HSE06 run on diamond cubic silicon (Fd-3m), substitutional As complexed with substitutional Pt, charge -1, spin 1, about C3v symmetry, nucleus: Si with 4 Si at 2.35 to 2.36 Å, 5.99 Å from the atom with the most spin, mean of 3 alike (remark: the ground state is unsure; sensitive to the k-mesh; rough, as it's sensitive to the k-mesh; the isotropic part lacks core polarization) finished: smallest-magnitude principal value of the ²⁹Si hyperfine tensor = -4.83 MHz, ²⁹Si principal hyperfine coupling constant (intermediate in magnitude) = -4.93 MHz, ²⁹Si HF tensor principal value A_ii (largest in magnitude) = -7.49 MHz
ωB97X-D3(BJ) run on gaseous GeHBr3⁺, doublet, cation of: tribromogermane finished: θ_max(Br–Ge–H) = 121 deg
PBEsol at r²SCAN's lattice run on alpha-quartz silica (P3221), B incorporated on the Si sublattice complexed with the Li interstitial, charge 0, C1 but nearly C2 symmetry, local vibrational mode: the highest of 4, mostly of atoms other than the defect's B, in a phonon gap (remark: its lab check passed, but had no case like this) finished: mode frequency (harmonic) = 1014 cm⁻¹
r2SCAN run on amorphous In-Ga-Zn oxide (In:Ga:Zn = 1:3:2), Ga atom (bonded to 4 O; 2.76 Å from the defect) at an O vacancy holding two H (charge +2; as one H on metal and a hydroxyl; the missing O was bonded to 1 Ga and 3 Zn; nearest metals Ga at 1.7 Å, Zn at 2.1 Å, Zn at 2.2 Å, Zn at 2.7 Å and Ga at 3.0 Å) (remark: such values missed their lab check; a learned potential made the glass; includes a lasting rearrangement of the glass) finished: ⁷¹Ga quadrupole coupling constant (C_Q) = -11.9 MHz, η_Q = 0.43
CCSD(T)//ωB97X-D3(BJ) run on the gas-phase dissociative electron attachment e⁻ + WH2F4 → WH2F3 + F⁻ (remark: not checked against measurements) finished: 0 K thermochemical threshold energy = 1.48 eV
r2SCAN run on amorphous In2O3, O atom (bonded to 4 In; 2.76 Å from the defect) at an O vacancy (charge 0; the missing O was bonded to 4 In; nearest metals In at 1.6 Å, In at 1.8 Å, In at 2.4 Å, In at 2.5 Å and In at 3.7 Å) (remark: not checked against measurements; a learned potential made the glass; with the core hole its sign may differ) finished: O 1s binding energy shift in the initial-state approximation, relative to the O mean in the pristine film = 0.10 eV, initial-state oxygen 1s core-electron binding energy minus that of the same atom without the defect = -0.12 eV
r²SCAN+rVV10//rev-vdW-DF2 run on carbon-depositing step CNH2* → NH2* + C* on mixed aluminum/iridium-terminated IrAl(110) (remark: the same calculation in rev-vdW-DF2 missed its lab check; the surface itself rearranges) finished: activation barrier relative to the adsorbed reactant = 1.82 eV
scalar-relativistic r²SCAN run on strontium–cadmium neutral-atom pair in isolation, lowest electronic state found, positive if the Cd end is positive finished: dipole moment at a separation of 3.5 Å = 0.02 D
r2SCAN run on amorphous indium-zinc oxide (1:1 In:Zn), O atom (bonded to 4 In; 3.18 Å from the defect) at interstitial H (charge +1; as a hydroxyl; nearest metals In at 2.6 Å, Zn at 2.6 Å, In at 2.7 Å, In at 2.9 Å and In at 3.0 Å) (remark: such values missed their lab check; a learned potential made the glass; includes a lasting rearrangement of the glass) finished: C_Q (e²qQ/h) of ¹⁷O = 0.84 MHz, η_Q = 0.72
RPBE//rev-vdW-DF2 run on reaction of adsorbed cyclo[CCCH2CH2CCCH2CH] with adsorbed O to adsorbed cyclo[CCCH2CH2CCCHCH] and OH on Ru(0001) (remark: not checked against measurements) finished: reaction energy with each species adsorbed separately = 0.43 eV
optB88-vdW//rev-vdW-DF2 run on SiH3(ads) on Mo(111) (remark: the same calculation in rev-vdW-DF2 missed its lab check) finished: ΔE_f [SiH4(g)/H2(g) reference] = -2.37 eV
r2SCAN run on the bcc Mo(001) / Al-terminated θ-CuAl2(001) junction, listed from the bottom up, matched at 4:1 surface cells, strained by up to 2.5%, each crystal's close-packed rows turned from the last one's by 45° (remark: an idealized interface) finished: electrons lost per unit area by the lower Mo (Bader analysis, negative if gained) = -6.2 e/nm², areal net Bader charge of the upper CuAl2 = 6.2 e/nm²
rev-vdW-DF2//r²SCAN+rVV10 run on otherwise uncovered Si0.5Ge0.5(001)-2×1, commensurate with the silicon lattice at −2.0% strain, reaction SiH2* → SiH* + H* (decomposition of an adsorbed fragment; the group's H moves to a surface Si atom that is two bonds from its site) bridging the two atoms of one dimer (Si and Si), 2.36 nm² cell (remark: not checked against measurements; one random arrangement of the alloy) finished: reaction energy (negative = exothermic) = 0.12 eV
HSE06 run on B1 magnesium oxide, Hg incorporated on the Mg sublattice, in its lowest form at each charge (remark: the supercell may bias an open shell's anisotropy; not checked against measurements) finished: Fermi level above E_V at which the stable charge state changes between +2 and +1, for a hydrostatic volume change of -1.5% = 0.503 eV, Fermi level above E_V at which the stable charge state changes between +2 and +1, for a hydrostatic volume change of +1.5% = 0.523 eV, charge transition level ε(+2/+1) relative to the VBM at -2% biaxial strain in the (001) plane, most favorable defect orientation = 0.295 eV, charge transition level ε(+2/+1) relative to the VBM at +2% biaxial strain in the (001) plane, most favorable defect orientation = 0.424 eV, (+2/+1) charge transition level above the VBM at -1% strain under uniaxial stress along [110], most favorable defect orientation = 0.441 eV, (+2/+1) charge transition level above the VBM at +1% strain under uniaxial stress along [110], most favorable defect orientation = 0.453 eV
r2SCAN run on Si at the coincidence interface of Ru(0001) with N-terminated wurtzite AlN(000-1), one solute atom per 0.76 nm², matched at 4:3 surface cells, rotated by 30°, AlN strained by 0.5% and 0.5% (remark: this method missed its lab check; an idealized interface, with no sites tried inside the AlN; includes a transfer of charge that parted faces wouldn't have) finished: Δ(2γ_int) per solute atom in the Rice-Wang model, solute on the AlN fracture surface (negative = embrittling) = -1.92 eV, change in work of separation per unit area, solute on the AlN fracture surface = -0.40 J/m²
r2SCAN run on amorphous In-Zn oxide (In:Zn = 5:1), In atom (bonded to 5 O; 3.30 Å from the defect) at an O vacancy holding two H (charge +2; as one H on metal and a hydroxyl; the missing O was bonded to 3 In; nearest metals In at 2.1 Å, In at 2.1 Å, In at 2.3 Å, In at 3.4 Å and In at 3.6 Å) (remark: such values missed their lab check, which had only other elements; a learned potential made the glass; includes a lasting rearrangement of the glass) finished: nuclear quadrupole interaction constant C_Q(¹¹⁵In) = 358 MHz, η_Q = 0.23